Formula	Symmetry	Case	Method	Electronic density of states near the Fermi level (within about 0.4 eV) [states/eV per atom]
Ti4Co7Ge6	Im-3m	W substituting for Ge, 1 in 12	hybrid DFT (HSE06)	0.293